Calculated properties

α-cristobalite SiO2(101) with 4.9 single silanols per nm², etch step (*O)3SiF + HF(g) + H2O(g) → (*O)2SiF2 + *OH + H2O(g) (HF breaking the Si-O back bond, with H2O as the proton's relay; biaxially strained by -4%), 1.50 nm² cell
functional: HSE06-D3(BJ)//r2SCAN+rVV10 with a CCSD(T) cluster correction
remark: not checked against measurements
E(slab with both reactants co-adsorbed) − E(slab) − ΣE(isolated molecules): -1.10 eV
relative energy of the separated products (separated reactants = 0): 0.31 eV
reaction energy from separated reactants to adsorbed products: -0.01 eV

hydroxylated wurtzite ZnO(0001) (5.6 bridging OH/nm²), In atom (in C5H13InNO; bonded to C and O, and to 2 O of the surface) of the adsorbed product of the step O-InMe(dmp)* + H2O → O-In(OH)(dmp)* + CH4 (earlier: InMe2(dmp) binds at O-H and loses Me as CH4; dmp = 3-dimethylaminopropyl), at a coverage of 0.92/nm²
functional: HSE06 ΔSCF on r2SCAN+rVV10 geometries
remark: not checked against measurements; the slab has an unscreened polarization field; the product may have lower forms
core-level In 3d5/2 binding-energy shift (relative to In bonded to 3 C and N in gaseous InMe2(dmp)): -1.73 eV

free-standing (011) slab of polar orthorhombic (Pca21) Hf<sub>0.5</sub>Zr<sub>0.5</sub>O<sub>2</sub> with 8 cation layers, P ∥ c, Hf/Zr layer-ordered, ε = +1.5% biaxial, 1 OH⁻ on the +P face and 1 H⁺ on the −P face per 39 Å²
functional: HSE06 on r2SCAN+rVV10 geometries
remark: not checked against measurements; the bare film is only metastable
E(products) − E(reactants) per pair of charges put on the faces when the bare slab takes up H<sub>2</sub>O: -2.926 eV

gas-phase abstraction Cu(P(CH3)3)(acac) + H → Cu(P(CH2)(CH3)2)(acac) + H2, acac: acetylacetonate
functional: transition-state theory with Eckart tunneling on PBE0-D3(BJ)//ωB97X-D3(BJ)
remark: not checked against measurements
decadic logarithm of the reaction rate constant in cm³ per molecule per second at 100 °C in the high-pressure limit: -13.2
decadic logarithm of the reaction rate constant in cm³ per molecule per second at 200 °C in the high-pressure limit: -12.7
decadic logarithm of the reaction rate constant in cm³ per molecule per second at 300 °C in the high-pressure limit: -12.3
decadic logarithm of the reaction rate constant in cm³ per molecule per second at 400 °C in the high-pressure limit: -12.0

the aqueous oxidation of the Si-Ge bond of SiF3-Ge(GeH3)3 (a cluster model of SiGe) by HO2⁻, 3 further explicit waters, etchant at 1 mol/L, multistep oxidation
functional: r2SCAN-D4/SMD//B3LYP-D4
remark: this method missed its lab check
ΔG(separated reactants → reactant complex) at 25 °C: 19.2 kJ/mol
Gibbs free energy of the intermediate (adduct) relative to the separated reactants at 25 °C: -57.3 kJ/mol
relative Gibbs energy of TS2 at 25 °C (forming Ge–O, breaking Si–Ge and O–O, transferring H, separated reactants = 0): -63.1 kJ/mol
product-complex free energy at 25 °C, referenced to the free reactants: -499.2 kJ/mol

one bismuth atom on free-standing monolayer 1H-WSe<sub>2</sub> with oxygen in place of one selenium of the upper face, transition state for permeation through the layer
functional: r2SCAN+rVV10
nearest-neighbour Bi–O distance: 2.50 angstrom

bare Rh(111), surface Rh atom (bonded to 9 Rh, and to Ru of the adsorbate; level with the adsorbate-free surface's top heavy atom; one of 3 alike) beside reacted RuCp2 (split into C5H5Ru (on Rh) and C5H5 (on Rh)), coverage 1.01 per nm²
functional: r2SCAN ΔSCF on r2SCAN+rVV10 geometries
remark: its lab check passed, but had no case like this; other products may be lower
E<sub>B</sub>(Rh 3d5/2) (E<sub>F</sub> = 0, calibrated to one experimental line): 307.05 eV
Rh 3d5/2 CLS relative to the substrate component: -0.17 eV
ΔBE_initial(Rh 3d5/2) vs. substrate peak: -0.22 eV
final-state component of the Rh 3d5/2 CLS (referenced to the substrate line): 0.05 eV

zinc-blende-type AlN alloyed with Ca and Ge at cation fractions of 4.17% and 4.17%, respectively, stress-free, Al<sub>44</sub>Ca<sub>2</sub>Ge<sub>2</sub>N<sub>48</sub> SQS supercell, one configuration
functional: DFT-r2SCAN
remark: not checked against measurements
lattice parameter a: 4.408 angstrom

amorphous In-Ga-Zn-O (In:Ga:Zn = 5:1:6), In atom (neighbours O at 2.11, 2.16, 2.18, 2.18 and 2.37 Å; H at 1.83 Å; nearest metal Zn at 3.09 Å; 1.83 Å from the defect) at interstitial H (charge -1; as H on metal; nearest metals In at 1.8 Å, Ga at 2.2 Å, Zn at 2.6 Å, Zn at 2.7 Å and Ga at 2.9 Å)
functional: DFT-r2SCAN
remark: such values missed their lab check, which had only other elements; a learned potential made the glass; usually not the lowest form at this charge; the sign means little, as η is near 1
¹¹⁵In C_Q: -218 MHz
quadrupolar asymmetry: 0.91

HfCp(NMe2)3 adsorbed on bare monoclinic HfO2(001), coverage 0.95 × 10¹⁴ cm⁻², molecular state
functional: r2SCAN+rVV10
remark: partly dissociated, with a bond stretched by over 18%; the surface is metastable, as it has a lower form; a bond of the surface opens
substrate deformation energy E<sub>def</sub>,sub: 1.85 eV
adsorbate strain energy (distortion/interaction analysis): 3.72 eV
interaction energy of the deformed adsorbate and surface: -9.67 eV
non-local van der Waals contribution to the adsorption energy: -1.20 eV

amorphous In-Zn-O with In:Zn = 2:1, O atom (bonded to 3 In and 1 Zn at 2.11 to 2.27 Å), no defects, quench #5
functional: LAK on r2SCAN geometries
remark: such values missed their lab check; a learned potential made the glass
C_Q (e²qQ/h) of ¹⁷O: 3.10 MHz

4H-SiC (P6<sub>3</sub>mc), silicon-site vanadium paired with a vacancy on the carbon sublattice, hexagonal (h) C site and quasicubic (k) Si site, spin moment 0 μB (q = -1) and 1 μB (q = -2), metastable at q = -1
functional: HISS
remark: may be a broken-symmetry spin state; this method missed its lab check
(-1/-2) double acceptor level above the valence band: 2.61 eV
(-1/-2) double acceptor level below the conduction band: 1.07 eV

Ge(100)-(2×1), with one OH and one H on each dimer, and every OH on the same side of the row, reacted Hf(NMe2)4 (turned into C8H26HfN4O (with H2O from the slab, on Ge and O)), coverage 0.78 per nm²
functional: r2SCAN on r2SCAN+rVV10 geometries
remark: other products may be lower
adsorbate-induced VL shift vs. the surface before adsorption: -0.35 eV

the gas-phase ligand exchange TiH3Br + BH3 → TiH4 + BH2Br
functional: collision-limit rate theory on PW6B95-D3(BJ)//ωB97X-D3(BJ)
remark: not checked against measurements; no saddle was found, and the real rate may be far lower; the pair may be trapped as a complex
common logarithm of an upper bound on the second-order rate coefficient in cm³ molecule⁻¹ s⁻¹ at 100 °C in the infinite-pressure limit: -26.7
common logarithm of an upper bound on the second-order rate coefficient in cm³ molecule⁻¹ s⁻¹ at 200 °C in the infinite-pressure limit: -23.0
common logarithm of an upper bound on the second-order rate coefficient in cm³ molecule⁻¹ s⁻¹ at 300 °C in the infinite-pressure limit: -20.6
common logarithm of an upper bound on the second-order rate coefficient in cm³ molecule⁻¹ s⁻¹ at 400 °C in the infinite-pressure limit: -18.9

initially bare Al(111), then modified (added F: 3.6 per nm²), recoil ejection of AlF from the surface, kick along the outward normal to the group AlF as a whole with ligands that it shared with its neighbours, which has 8 Al-Al and 1 F-Al bonds to the surface and whose Al lies 3.72 Å below the highest atom, 0.83 nm² cell at 0 K, one trajectory after a recoil of 4.942 eV
functional: r2SCAN molecular dynamics
ΔPE at 13.07 fs: 0.60 eV
ΔPE at 23.79 fs: 1.37 eV
ΔPE at 39.96 fs: 1.83 eV
ΔPE at 57.89 fs: 2.25 eV
ΔPE at 84.41 fs: 3.14 eV
ΔPE at 113.47 fs: 3.57 eV

aqueous conversion of [Bi(H3SiO4)(OH)(H2O)5]⁺ (pentagonal bipyramidal, singlet, ligand bound by 1 O, protonated at O ×3) to [Bi(H3SiO4)(OH)(H2O)6]⁺ (square antiprismatic, singlet, ligand bound by 1 O, protonated at O ×3), balanced by liquid water; ligand, in any protonation state: silicate
functional: ωB97M-V/SMD//B3LYP-D4 with 12 explicit outer waters and a learned potential's vibrations
remark: not checked against measurements; unsure by about 10 kJ/mol
standard Gibbs energy change at 25 °C: 12.0 kJ/mol

B-doped diamond (Fd-3m) with [B] = 1.4×10²¹ cm⁻³ (0.781 at.% on C sites), neutral dopants on a regular lattice, r2SCAN cell of the dopant-free crystal, SOC off
functional: LAK on r2SCAN geometries
remark: not checked against measurements
VBM shift upon doping, with host-core alignment: 0.175 eV
unfolded spectral weight of the valence band maximum: 94 %
boron character of the valence band edge: 3.3 %
shift of the conduction band minimum on doping, referenced to the host atomic cores: 0.063 eV
CBM spectral weight: 99 %
B-projected weight of the conduction-band edge: 0.4 %

clean (0001) surface of β-Si<sub>3</sub>N<sub>4</sub>, C atom (in C6H14NSi; bonded to 2 H and C, and to Si of the surface; C-C 1.58 Å, C-surface Si 1.88 Å) of reacted SiH3(NiPr2) (split into C6H14NSi (on N and Si), H (on Si) and 2 × H (on N)), at a coverage of 0.67/nm²
functional: HSE06 ΔSCF on r2SCAN+rVV10 geometries
remark: its lab check passed, but had no case like this; the surface is metastable, as it has a lower form; other products may be lower
C 1s core-level binding energy (CLBE, from the surface's pre-adsorption vacuum level, aligned to one measured peak): 289.72 eV

cubic GaAs, carbon-vacancy pair (C<sub>As</sub>–V<sub>Ga</sub>), overall spin moment 0 μB when the defect charge is 0, 1 μB when it is -1, metastable arrangement when it is -1
functional: DFT-HSE06
remark: the same atoms are lower as another defect; the pair isn't bound at some charges; such energies were too low in their lab check
E<sub>abs</sub> for electron photoemission to the conduction band from q = -1 (vertical): 0.61 eV
vertical emission energy for radiative capture of a hole by the defect in charge state -1: 0.74 eV

amorphous In-Ga-Zn oxide (In:Ga:Zn = 1:2:1), O atom (bonded to 1 In and 2 Ga; to 2 In and 2 Ga without the defect; 2.82 Å from the defect) at an O vacancy (charge 0; the missing O was bonded to 2 Ga and 2 Zn; nearest metals Ga at 1.3 Å, Zn at 1.8 Å, Zn at 2.0 Å, Ga at 2.4 Å and Ga at 3.2 Å)
functional: HSE06 on r2SCAN geometries
remark: such values missed their lab check; a learned potential made the glass; includes a lasting rearrangement of the glass
C_Q (e²qQ/h) of ¹⁷O: -4.66 MHz

Ru adatom on bare InAs(110)
functional: rev-vdW-DF2
remark: the same calculation in r2SCAN+rVV10 missed its lab check on barriers; the adatom is metastable, as it's lower once it enters or rearranges the surface; it may sink or react before it hops; functionals disagree on its spin
minimum activation energy for surface diffusion by hopping: 0.876 eV

HCl adsorbed on Si-terminated IrSi(011) (axes b < a < c) precovered with 5.1 OH per nm², periodic surface cell of 1.57 square nanometres
functional: r2SCAN+rVV10//rev-vdW-DF2
remark: the same calculation in rev-vdW-DF2 missed its lab check on clean surfaces
E<sub>ads</sub> (negative if bound): -0.50 eV
change in adsorbate binding energy from the clean surface (positive = weakened, negative = strengthened): -0.11 eV

dissociation of adsorbed CH<sub>2</sub>C(CH)CH<sub>2</sub> into adsorbed CH<sub>2</sub>C(C)CH<sub>2</sub> and H on the Al/Ru-terminated RuAl(110) surface
functional: rev-vdW-DF2
remark: not checked against measurements
reaction energy with each species adsorbed separately: -0.03 eV

decomposition of SiH<sub>2</sub>I<sub>2</sub>* to SiH<sub>2</sub>I* + I* over silicon-terminated NbSi<sub>2</sub>(10-12) with preadsorbed niobium (16.9 atoms/nm²), periodic surface cell of 1.53 square nanometres
functional: rev-vdW-DF2
remark: this method missed its lab check on clean surfaces' barriers; the layer has a lower arrangement that the search missed; the surface itself rearranges; the layer rearranges into a lower form than its reference; the layer is metastable; no saddle, as the path falls straight to the products; a reactant or product has no intact minimum; further bonds break past the saddle
barrier along the proposed path, relative to the gas-phase reactant: -1.27 eV

gaseous Ru(allyl)Br(CO)3, name: (allyl)bromotricarbonylruthenium
functional: G0W0@ωB97X-D3(BJ)//ωB97X-D3(BJ)
remark: not checked against measurements
electron binding energy of occupied level 19, numbered downward from the highest with degenerate levels taken together: 35.4 eV

uncoated beta-Ga<sub>2</sub>O<sub>3</sub>(010), ordered monolayer of the sulfonic acid C12H26O3S (R-SO3H → RSO3* + H*, R = dodecyl, H* on a surface anion), 3-molecule cell, 4.37 molecules/nm²
functional: optB88-vdW on rev-vdW-DF2 geometries
remark: not checked against measurements; the uncoated surface has a lower, rebuilt form
monolayer formation energy per molecule from the uncoated substrate and the vapor (negative values favorable): -4.16 eV

CoSi (P213), free-standing 0.76 nm thick (111) film, 12 atomic layers, unlike faces with the top one Co-terminated and cut 0.71 Å above the next Si layer, with 3 N atoms/nm² adsorbed in an ordered layer on the top face, 300 K, current along [10-1]
functional: PBEsol on rescaled r2SCAN geometries
remark: not checked against measurements; functionals differ widely on its moments
Sharvin conductance per unit width: 2.60 G₀/nm
ballistic conductance per unit area: 0.265 ×10¹⁵ S/m²
ballistic conductance per unit area normalised by its bulk value: 3.48
fraction of bulk conductivity at the same constant scattering time: 2.46
percentage of ballistic conductance carried by majority-spin electrons: 59 %
ballistic conductance normalised by that of the bare film for the same transport direction: 0.943

hydroxylated α-Al<sub>2</sub>O<sub>3</sub>(0001) at 15.3 bridging OH per 100 Å², after replacing 5.1 OH per 100 Å² by Br, in-plane supercell area: 1.37 nm2
functional: RPBE//r2SCAN+rVV10
remark: a rebuilt layer, which a real surface needn't reach
shift of the vacuum level from the unmodified surface, relative to the potential deep in the slab: 2.72 eV

amorphous In-Ga-Zn-O (In:Ga:Zn = 3:2:1), O atom (bonded to 2 Ga and 1 Zn; 2.52 Å from the defect) at an O vacancy (charge +2; the missing O was bonded to 1 Ga and 3 Zn; nearest metals Zn at 2.4 Å, Zn at 2.5 Å, Zn at 2.6 Å, Ga at 2.7 Å and In at 3.1 Å)
functional: DFT-r2SCAN
remark: not checked against measurements; a learned potential made the glass; without the cell's charged background, about 0.2 eV higher per unit of positive charge; with the core hole its sign may differ
initial-state ΔBE(O 1s) vs. the O mean in the defect-free film: 0.42 eV
defect-induced initial-state shift in the O 1s binding energy of the same atom: 0.13 eV

clean cobalt (0001) surface, ordered monolayer of the amine C10H6F17N (R-NH2 → RNH2*, R = 1H,1H,2H,2H-perfluorodecyl), 2-molecule cell, 3.81 molecules/nm²
functional: rev-vdW-DF2
remark: this kind of calculation missed its lab check; such changes were mostly too negative
work function change upon coating: -1.57 eV

HfCp(NMe2)3 adsorbed on fluorinated bixbyite In2O3(111), with 3.4 bridging F per nm², coverage 0.56 × 10¹⁴ cm⁻², molecular state
functional: r2SCAN+rVV10
remark: a bond of the surface opens
shortest bond length between an N atom of the adsorbate and an In atom of the surface: 2.35 angstrom
shortest bond length between an Hf atom of the adsorbate and an F atom of the surface: 2.10 angstrom
largest change in Hf-N bond length on adsorption: 0.248 angstrom
largest change in Hf-C bond length on adsorption: -0.073 angstrom
largest change in C-N bond length on adsorption: 0.042 angstrom

amorphous Ga-Zn oxide (Ga:Zn = 1:1), Ga atom (bonded to 4 O; 2.07 Å from the defect) at an O vacancy (charge +2; the missing O was bonded to 2 Ga and 1 Zn; nearest metals Ga at 2.0 Å, Ga at 2.1 Å, Zn at 2.5 Å, Ga at 3.3 Å and Ga at 3.4 Å)
functional: DFT-r2SCAN
remark: such values missed their lab check; a learned potential made the glass
nuclear quadrupole coupling constant C_Q of ⁷¹Ga: -18.7 MHz
quadrupolar asymmetry: 0.77